Computed values

CsCuF3 (P4/mbm), (100) surface, 12.9 Å film by PBEsol+DMFT → theoretical band gap 5.45 eV
V4SiSe8 (F-43m) by PBEsol+DMFT → theoretical band gap 0.00 eV
TaNbMo2 (P4/mmm) by r2SCAN+SOC → theoretical band gap 0.00 eV
Hf2AlB6 (P6/mmm), (10-10) surface, 9.2 Å film by r2SCAN+SOC → theoretical band gap 0.00 eV
NbTe₂Se (No. 6) by HSE06+D3(BJ) → theoretical band gap 0.00 eV
BiMgSr₂P (No. 36) by GLLB-SC → theoretical band gap 1.39 eV
ZrTi2TaGe2 (P4mm) by SCAN → theoretical band gap 0.00 eV
SiC₃N₄ (No. 6) by GGA-PBEsol → theoretical band gap 1.30 eV
NiPdFe₂ (No. 139), (100) surface, slab thickness = 5.4 Å by r²SCAN → theoretical band gap 0.00 eV
Zr5Ru4Ni (P4/mmm), (110) surface, 4.5 Å film by GGA-PBEsol → theoretical band gap 0.00 eV
AlCo₄Ni₃ (No. 123) by r²SCAN → theoretical band gap 0.00 eV
Sn2O3 (C2/m), sheet, 2 layers by HISS → theoretical band gap 2.91 eV
BiHgBaNa (No. 216) by HISS+SOC → theoretical band gap 0.71 eV
NaCN4H3O (Pmma) by r²SCAN → theoretical band gap 5.22 eV
AgBO₂ (No. 15), (001) surface, slab thickness = 11.4 Å by HSE → theoretical band gap 3.46 eV
Sc4BBrCl4 (C2/m), (010) surface, 5.3 Å film by r²SCAN → theoretical band gap 0.00 eV